First-principles data

Formula & Space group & Functional & Result \\
\hline
K2Si4O9 & P63/m & r²SCAN & magnetization M 0.00 μB/atom \\
Pt2TlS3 & P-3m1 & HSE06 & computed minimum direct energy gap 1.59 eV; computed E_gap with SO coupling 1.51 eV \\
Bi4As2Se3 & P-3m1 & optB86b-vdW & exfoliation energy (E_exf) 23.4 meV/Å²; single-layer E_vac − E_VBM (E_vac − EF for a metal) 5.70 eV; total magnetic moment per area of an isolated single layer 0 μB per nm²; computed monolayer Eg,dir − Eg 0.31 eV; computed Eg(monolayer) − Eg(bulk) 0.361 eV \\
SrBaSiO4(101) slab & P21/m & r²SCAN & surface formation energy 0.62 J/m^2 \\